First-principles data

| Crystal | Symmetry | Case | Theory | Remark | Result |
|---|---|---|---|---|---|
| CGaNbTi | P-6m2 | Hf_Nb, 1 in every 8 substituted | r²SCAN | - | electronic density of states near the Fermi level (within about 0.4 eV) 0.309 states/eV per atom |
| Ta3W2Mo | P2/m | (100) surface, 8.4 Å film | HSE06 | - | work function Φ 3.85 eV |
| CaCuGa2Pd (100) | I-4m2 | 4.2 Å slab | r²SCAN | - | E_surf 1.05 J m-2 |
| At6LaLi3 | C2 | - | LC-ωPBE | - | calculated largest energy gap near the Fermi level 8.555 eV; calculated HOMO-LUMO gap 8.555 eV |
| L12 Fe3Pt | Pm-3m | W_Pt, 1 in every 8 substituted | rMS-RPBEl | - | electronic density of states near the Fermi level (within about 0.4 eV) 0.993 states/eV per atom; DOS spin polarization near EF -48.44 %; net spin magnetisation per cell 64 μB; maximum local spin moment 2.736 μB |
| Cl6CsSnY (11-20) | P312 | 7.2 Å slab | HSE06 | doubtful: it includes the strain energy of another functional's geometry | E_surf 0.12 J m-2 |
| Ge3PdSc3 | C2/m | - | MACE-MPA-0 (machine-learned potential) | - | incompressibility 94 GPa |
| Mg2SnSiAs4 | I-4 | (100) surface, 15.0 Å film | PBEsol | - | electron affinity χ 3.95 eV |
| FeZr3 | P4/mmm | Mn_Fe, 1 in every 8 substituted | HSE06 | doubtful: it includes the strain energy of another functional's geometry | ΔE_sub 1.24 eV |
| Cu3BiO4 | Pm-3n | neutral Bi vacancy, 32-atom cell, from the pure elements | PBEsol | - | formation energy 2.28 eV |
| BNi2 | I4/mcm | - | HSE12s | - | electronic density of states near the Fermi level (within about 0.4 eV) 0.355 states/eV per atom |
| InRu2Ta (110) | Fm-3m | 4.5 Å slab | BEEF-vdW | - | E_surf 1.91 J m-2 |